Simulation summary

crystal & symmetry & theory & magnetic moment [μB/atom] \\
\hline
LiReO4 & P2/c & r2SCAN & 0.00 \\
Ag3O2 & Immm & PBEsol & 0.00 \\
Rb2KLuF6 & P2_1/c & r2SCAN & 0.00 \\
Hg2Ta3S6 & P-6m2 & vdW-DF-cx & 0.00 \\
LiC & R-3m & r2SCAN & 0.00 \\
Ir2Pt2B & P3m1 & r2SCAN & 0.00 \\
LaPaN2Se & P4mm & r2SCAN+rVV10 & 0.00 \\
Li6Mg5In4Cl20 & C2/m & r2SCAN+rVV10 & 0.00 \\
Nb3SnH & Ama2 & r2SCAN & 0.00 \\
Bi3TeI & R3m & rev-vdW-DF2 & 0.00 \\
LaYSc & I4mm & r2SCAN & 0.26 \\
BaSr3Cu8O16 & Cmmm & r2SCAN & 0.00 \\
TlReO4 & Pnma & r2SCAN & 0.00 \\
Nb2TeSeCl2 & P3m1 & r2SCAN+D4 & 0.00 \\
Y2O2(SO4) & C2/c & r2SCAN & 0.00 \\
SrRh2BP & I4mm & r2SCAN+rVV10 & 0.00 \\
CeAsN & P4/nmm & r2SCAN & 0.00 \\
Ba3Al2Si2 & Immm & r2SCAN & 0.00 \\
AgYTe2 & P3m1 & r2SCAN+rVV10 & 0.00 \\
YPd2Be3 & P6/mmm & r2SCAN & 0.06 \\
Ba2SbI & R-3m & r2SCAN+rVV10 & 0.00 \\
MoO2F2 & Cc & r2SCAN & 0.00 \\
CdMo6S8 & R-3 & r2SCAN & 0.00 \\
MoB2O6 & Cm & r2SCAN+rVV10 & 0.00 \\
HfSiTe & P4/nmm & PBEsol & 0.00 \\
Li4NH & I4_1/a & r2SCAN & 0.00 \\
CuGaGe2P4 & P-42c & r2SCAN & 0.00 \\
NaNbF6 & Fm-3m & r2SCAN+rVV10 & 0.00 \\
Sr2RhH2 & I4/mmm & PBEsol & 0.00 \\
Na2MoO3(TeO3) & R3 & r2SCAN & 0.00 \\
Cs2KSbCl6 & Fm-3m & r2SCAN+rVV10 & 0.00 \\
cotunnite-type CaF2 & - & HSE06 & 0.00 \\